Calculated properties

* S1 Se7 Sn1 W3 (P3m1), (0001) biaxial strain, ε = -1.6%: PBE+D3(BJ) lattice strain perpendicular to the (0001) planes 0.591 %
* Mo1 Se1 Te3 W1 (P3m1), (0001) biaxial strain, ε = -0.8%: rev-vdW-DF2 lattice strain perpendicular to the (0001) planes 0.383 %
* Mo1 Te4 W1 (P-6m2), (0001) biaxial strain, ε = -1.5%: rev-vdW-DF2 lattice strain perpendicular to the (0001) planes 0.748 %
* Mo1 Nb1 S6 V2 (R3), (0001) biaxial strain, ε = +1%: GGA-PBEsol lattice strain perpendicular to the (0001) planes -1.117 %
* Al2 As1 Sb1 (P3m1), (0001) biaxial strain, ε = +1%: GGA-PBEsol lattice strain perpendicular to the (0001) planes -0.480 %
* Ge2 Si3 Sn1 (P3m1), (0001) biaxial strain, ε = +0.5%: r²SCAN lattice strain perpendicular to the (0001) planes -0.191 %
* Se2 Ta1 Te2 W1 (P3m1), (0001) biaxial strain, ε = +1.5%: PBE+D3(BJ) lattice strain perpendicular to the (0001) planes -0.849 %
* Al2 N5 Sc3 (R-3m), (0001) biaxial strain, ε = -3%: GGA-PBE lattice strain perpendicular to the (0001) planes 1.054 %